Computed values

According to HSE06, Lu on Hf's site next to Sn on Hf's site in monoclinic HfO2 [P21/c] (charge 0, spin 1/2, about C1 symmetry, nucleus: Hf with 7 O at 2.03 to 2.21 Å, 2.21 Å from the atom with the most spin) has a net spin on the atom (in its Voronoi cell) of -0.006 electrons, a net p spin on the atom (in its PAW sphere) of -0.001 electrons and a net d spin on the atom (in its PAW sphere) of -0.005 electrons.
According to HSE06, a substitutional phosphorus impurity at the silicon site adjacent to a substitutional vanadium impurity at the silicon site in 4H-CSi [P63mc, #186] (4H polytype, charge +1, spin 1/2, on the quasi-cubic site of Si and the quasi-cubic site of Si, about C1 symmetry, nucleus: Si with 4 C at 1.87 to 1.89 Å, 3.1 Å from the atom with the most spin) has a net spin on the atom (in its Voronoi cell) of 0.009 electrons, a net s spin on the atom (in its PAW sphere) of 0.003 electrons and a net p spin on the atom (in its PAW sphere) of 0.005 electrons.